{"compound": "Sr2LaNbN4", "space_group": "No. 31", "system": "neutral Nb vacancy (V_Nb), 32-atom host supercell, chemical potentials taken from the elemental phases", "method": "LAK", "remark": "doubtful: it includes the strain energy of another functional's geometry", "formation energy E_f [eV]": 12.68}
{"compound": "Nb2MoCN2", "space_group": "No. 156", "system": "neutral Mo vacancy (V_Mo), 24-atom host supercell, chemical potentials taken from the elemental phases", "method": "optB88-vdW", "remark": "doubtful: it includes the strain energy of another functional's geometry", "formation energy E_f [eV]": 5.11}
{"compound": "TiVPt3Si5", "space_group": "No. 156", "system": "Ag substituting for Pt (Ag_Pt) (site 3 of 3), 1 out of 9", "method": "r2SCAN+rVV10", "remark": "doubtful: it includes the strain energy of another functional's geometry", "substitution energy [eV]": 2.67}
{"compound": "TiV5", "space_group": "No. 65", "system": "(100) surface, 8.6 Å thick layer", "method": "DFT-r2SCAN", "DOS near E_F (about ±0.2 eV) [states/eV per atom]": 1.517}
{"compound": "rock-salt ScSe", "space_group": "Fm-3m", "system": "Te substituting for Se, 1 in 16", "method": "DFT-HSE06", "remark": "doubtful: it includes the strain energy of another functional's geometry", "substitution energy [eV]": 1.15}
{"compound": "TaAs", "space_group": "No. 63", "method": "DFT-r2SCAN", "formation energy from the elements [eV atom⁻¹]": -0.54}
{"compound": "MoIr4Rh2Ga", "space_group": "No. 123", "method": "DFT-r2SCAN", "Debye temperature Θ_D from the average sound velocity [K]": 436.9}
{"compound": "Ti4CoSn", "space_group": "No. 124", "system": "Al substituting for Sn (Al_Sn), 1 out of 4", "method": "DFT-HSE06", "DOS near E_F (about ±0.4 eV) [states/eV per atom]": 0.851}
{"compound": "Ti2Ga", "space_group": "No. 139", "system": "Si substituting for Ga (Si_Ga), 1 out of 9", "method": "DFT-HSE06", "DOS near E_F (about ±0.4 eV) [states/eV per atom]": 0.456}
{"compound": "Ru6NiAl7", "space_group": "No. 148", "system": "Sn substituting for Al (Sn_Al) (next to 2 Ni and 6 Ru), 1 out of 14", "method": "DFT-PBEsol", "DOS near E_F (about ±0.4 eV) [states/eV per atom]": 0.659}
{"compound": "ordered Hf0.75Zr0.25O2", "space_group": "No. 6", "system": "N substituting for O (N_O) (site 2 of 8), 1 out of 16", "method": "DFT-HSE06", "calculated occupied-unoccupied gap [eV]": 2.434, "total spin moment m_s of the cell [μ_B]": 1, "maximum spin magnetic moment on a single atom [μ_B]": 0.735}
{"compound": "ScClI2", "space_group": "C2/m", "system": "sheet, 1 layer", "method": "HISS", "ionization potential (IP) [eV]": 7.43}
{"compound": "NbTi3O8", "space_group": "C2/m", "system": "In substituting for Ti (site 1 of 2), 1 in 12", "method": "DFT-HSE06", "remark": "doubtful: the cells may differ in a second way, such as a distortion that only some of them made, so their differences needn't come from the stated change", "substitution energy [eV]": 3.46}
{"compound": "K2HfPoO6", "space_group": "No. 225", "method": "DD-r2SCANH", "calculated occupied-unoccupied gap [eV]": 2.901}
{"compound": "La3GeN", "space_group": "No. 127", "system": "(100) surface, 7.0 Å thick layer", "method": "DFT-HSE06", "work function φ [eV]": 2.52}
{"compound": "Mg2TaPt3", "space_group": "No. 123", "method": "DFT-r2SCAN", "calculated energy band gap [eV]": 0.00}
{"compound": "In5AlP3Sb3", "space_group": "No. 8", "system": "neutral antisite P on the In sublattice (P_In) (site 3 of 5), 36 atoms/cell", "method": "DFT-r2SCAN", "mean outward displacement of first-shell atoms from the defect site [Å]": -0.127, "maximum host-atom displacement [Å]": 0.325}
{"compound": "Ba2Zn", "space_group": "No. 140", "system": "(101) surface, 13.7 Å thick layer", "method": "DFT-PBEsol", "work function φ [eV]": 2.49}
{"compound": "MnPd12Au3", "space_group": "P4/mmm", "system": "Cu substituting for Pd (site 5 of 5), 1 in 24", "method": "DFT-r2SCAN", "DOS near E_F (about ±0.4 eV) [states/eV per atom]": 0.973, "spin polarization near E_F [%]": -8.11, "maximum spin magnetic moment on a single atom [μ_B]": 4.267}
{"compound": "ordered InSe0.5S0.5", "space_group": "No. 44", "system": "sheet, thickness of 2 layers", "method": "r2SCAN+rVV10", "calculated E_g (direct) [eV]": 1.682}
{"compound": "Mg2Eu", "system": "(10-10) film, approximately 11 Å thick, with Sr on the outermost Eu sites", "method": "BEEF-vdW", "calculated energy band gap [eV]": 0.00}
{"compound": "WO3", "space_group": "P4/nmm", "method": "DFT-PBEsol", "remark": "doubtful: two programs disagree under PBEsol", "bulk modulus [GPa]": 187, "lab value": "WO3 (P21/c): bulk modulus 27 GPa"}
{"compound": "MgLaSn6", "space_group": "No. 123", "system": "neutral La vacancy (V_La), 32-atom host supercell, chemical potentials taken from the elemental phases", "method": "DFT-HSE06", "remark": "doubtful: it includes the strain energy of another functional's geometry", "formation energy E_f [eV]": 3.41}
{"compound": "Sr2Zn5Sn3", "space_group": "Cmm2", "system": "Ba substituting for Sr (next to 4 Sn and 12 Zn), 1 in 6", "method": "DFT-HSE06", "DOS near E_F (about ±0.4 eV) [states/eV per atom]": 0.235}
{"compound": "CaRh2GaSi", "space_group": "P4/nmm", "system": "(100) surface, 4.1 Å film", "method": "DFT-PBEsol", "surface energy [J m-2]": 1.48}
{"compound": "YAlGeO5", "space_group": "No. 55", "method": "r2SCAN+D3(BJ)", "formation energy from the elements [eV atom⁻¹]": -3.07}
{"compound": "CoPd2Al3", "space_group": "P4/mmm", "system": "Fe substituting for Co, 1 in 4", "method": "DFT-r2SCAN", "remark": "doubtful", "substitution energy [eV]": 0.55}
{"compound": "L12 Ni3Si", "system": "Zn substituting for Ni (Zn_Ni), 1 out of 24", "method": "OFR2", "remark": "doubtful: it includes the strain energy of another functional's geometry", "substitution energy [eV]": 0.47}
{"compound": "SrCa2Cr3Ni3P6", "space_group": "No. 22", "method": "MACE-MPA-0 (machine-learned potential)", "bulk modulus [GPa]": 63}
{"compound": "Zr4Rh4InGa3", "space_group": "No. 44", "method": "DFT-PBEsol", "bulk modulus [GPa]": 154}
{"compound": "Zr5Sn3N", "space_group": "No. 193", "system": "neutral Zr vacancy (V_Zr) (8-fold site), 36 atoms/cell", "method": "DFT-r2SCAN", "DOS near E_F (about ±0.4 eV) [states/eV per atom]": 0.545}
{"compound": "AuAg4Sn", "system": "(010) film, thickness t ≈ 9 Å (ordered-cell indices), Ga substitution at the outermost Sn sites", "method": "DFT-r2SCAN", "remark": "doubtful", "DOS near E_F (about ±0.2 eV) [states/eV per atom]": 0.382}